Computed values

Formula & Space group & Case & Theory & Remark & Electron band mass [m0] \\
\hline
triclinic Ga2Rb2Se3S & P1 & - & PBEsol & - & 0.26 \\
monoclinic Sn2Mg2GeO8 & C2/m & - & r²SCAN+rVV10 & - & 0.32 \\
Na2TiTeO6 & R-3 & - & HSE06 & - & 0.54 \\
cubic CsFrTeCl6 & F-43m & - & MS2 & - & 0.73 \\
orthorhombic SiSe & Cmc21 & two-dimensional structure, 3-layer slab & MVS & - & 0.30 \\
CdI2-type SiS2 & - & - & r²SCAN+D3(BJ) & - & 0.38 \\
monoclinic In2Sb4Te9 & Cm & - & HSE06+D3 & - & 0.20 \\
HfSn2SiO8 & Immm & - & PBEsol & - & 0.30 \\
monoclinic SnHfS4 & C2/c & two-dimensional structure, number of layers: 1 & r²SCAN+D3(BJ) & - & 0.47 \\
monoclinic B5As3Sb2 & C2 & - & TM & doubtful & 0.29 \\
orthorhombic SnGa4Mg2GeN8 & Amm2 & - & PBEsol & - & 0.14 \\
monoclinic ZnCd3Te4 & Cm & - & r²SCAN & - & 0.11 \\